{"compound": "SnGeTe3", "space_group": "P-31m", "system": "neutral Te-on-Sn antisite, 30-atom cell", "method": "HSE12", "density of states within about 0.4 eV of the Fermi level [states/eV per atom]": 0.208}
{"compound": "iridium manganese oxide IrMnO4", "space_group": "I41md, No. 109", "method": "DFT (PBEsol)", "density of states within about 0.4 eV of the Fermi level [states/eV per atom]": 0.447, "largest spin moment on one atom [μB]": 2.226}
{"compound": "Ta2MoAlN2", "space_group": "P4/nmm", "system": "neutral C interstitial, 48-atom cell", "method": "DFT (PBEsol)", "density of states within about 0.4 eV of the Fermi level [states/eV per atom]": 0.335}
{"compound": "strontium copper silicide SrCu3Si2", "space_group": "P63/mmc, No. 194", "system": "aluminum-for-silicon substitution (AlSi), 1 in 12", "method": "HSE06 hybrid DFT", "density of states within about 0.4 eV of the Fermi level [states/eV per atom]": 0.317}
{"compound": "ytterbium nickel borocarbide", "space_group": "I4/mmm, No. 139", "system": "phosphorus-for-carbon substitution (PC), 1 in 5", "method": "HSE06 hybrid DFT", "density of states within about 0.4 eV of the Fermi level [states/eV per atom]": 0.248}
{"compound": "intermetallic Ti2WCu", "space_group": "P4/mmm, No. 123", "system": "neutral tungsten-on-titanium antisite (WTi), 32-atom cell", "method": "HSE06 hybrid DFT", "density of states within about 0.4 eV of the Fermi level [states/eV per atom]": 0.753}
{"compound": "intermetallic Ti3Sn", "space_group": "Pm-3m, No. 221", "system": "gold-for-tin substitution (AuSn), 1 in 8", "method": "r2SCAN+D3(BJ)", "density of states within about 0.4 eV of the Fermi level [states/eV per atom]": 1.312}
{"compound": "copper tin telluride Cu2SnTe3", "space_group": "Cm, No. 8", "system": "zinc-for-copper substitution (ZnCu), 1 in 10", "method": "DFT-LDA", "density of states within about 0.4 eV of the Fermi level [states/eV per atom]": 0.336}
{"compound": "Sn4SeS3Te4", "space_group": "Cm, No. 8", "method": "HSE06 hybrid DFT", "density of states within about 0.4 eV of the Fermi level [states/eV per atom]": 0.175}
{"compound": "intermetallic Ti5Ta2Pd", "space_group": "Fmm2, No. 42", "method": "HSE06 hybrid DFT", "density of states within about 0.4 eV of the Fermi level [states/eV per atom]": 0.866}
{"compound": "intermetallic YSc2Zn", "space_group": "P4mm, No. 99", "method": "OFR2", "density of states within about 0.4 eV of the Fermi level [states/eV per atom]": 1.360}
{"compound": "intermetallic Pd2AuZn3", "space_group": "P4/mmm, No. 123", "method": "DFT-LDA", "density of states within about 0.4 eV of the Fermi level [states/eV per atom]": 0.304}
{"compound": "intermetallic Ir2PtAl3", "space_group": "P4/mmm, No. 123", "method": "r2SCAN-L", "density of states within about 0.4 eV of the Fermi level [states/eV per atom]": 0.212}
{"compound": "intermetallic Ba2ZnIn", "space_group": "I4/mmm, No. 139", "method": "DFT-LDA", "density of states within about 0.4 eV of the Fermi level [states/eV per atom]": 0.721}
{"compound": "L12 PtNi3", "system": "iron-for-nickel substitution (FeNi), 1 in 24", "method": "DFT (PBEsol)", "density of states within about 0.4 eV of the Fermi level [states/eV per atom]": 1.466, "spin polarisation near the Fermi level [%]": -44.99, "net spin moment of the cell [μB]": 20.09, "largest spin moment on one atom [μB]": 2.866}
{"compound": "intermetallic La2Cu2Ga", "space_group": "C2/m, No. 12", "system": "gold-for-copper substitution (AuCu), 1 in 14", "method": "HSE06 hybrid DFT", "density of states within about 0.4 eV of the Fermi level [states/eV per atom]": 0.678}
{"compound": "intermetallic Ag3Cu4", "space_group": "R3, No. 146", "method": "r2SCAN meta-GGA", "density of states within about 0.4 eV of the Fermi level [states/eV per atom]": 0.275}
{"compound": "cobalt palladium nickel telluride Co2PdNiTe6", "space_group": "R3, No. 146", "system": "neutral cobalt vacancy (VCo) (next to 1 Pd and 6 Te), 30-atom cell", "method": "r2SCAN meta-GGA", "remark": "doubtful: it relaxed to a cell whose proportions differ from the given one's by over 8%", "density of states within about 0.4 eV of the Fermi level [states/eV per atom]": 0.589}
{"compound": "tantalum niobium vanadium carbide Ta3Nb2VC6", "space_group": "P3m1, No. 156", "system": "scandium-for-tantalum substitution (Sc_Ta) (site 2 of 3), 1 in 12", "method": "HSE06 hybrid DFT", "remark": "doubtful: the cells may differ in a second way, such as a distortion that only some of them made, so their differences needn't come from the stated change", "density of states within about 0.4 eV of the Fermi level [states/eV per atom]": 0.272}
{"compound": "nickel digermanide", "space_group": "Fm-3m, No. 225", "system": "neutral germanium-on-nickel antisite (GeNi), 24-atom cell", "method": "DFT-LDA", "density of states within about 0.4 eV of the Fermi level [states/eV per atom]": 0.394}
{"compound": "SrRuGe3", "space_group": "I4mm", "system": "Cu substituting for Ru, 1 in 5", "method": "HSE06 hybrid DFT", "density of states within about 0.4 eV of the Fermi level [states/eV per atom]": 0.376}
{"compound": "intermetallic Au4Al3", "space_group": "I4/mmm, No. 139", "method": "HSE12s", "density of states within about 0.4 eV of the Fermi level [states/eV per atom]": 0.170}
{"compound": "intermetallic TiNb2", "space_group": "I4/mmm, No. 139", "system": "neutral titanium vacancy (VTi), 27-atom cell", "method": "HSE06 hybrid DFT", "density of states within about 0.4 eV of the Fermi level [states/eV per atom]": 1.147}
{"compound": "vanadium dioxide(R)", "system": "phosphorus-for-oxygen substitution (P_O), 1 in 16", "method": "r2SCAN meta-GGA", "density of states within about 0.4 eV of the Fermi level [states/eV per atom]": 0.290, "spin polarisation near the Fermi level [%]": 94.26, "net spin moment of the cell [μB]": 7, "largest spin moment on one atom [μB]": 1.102}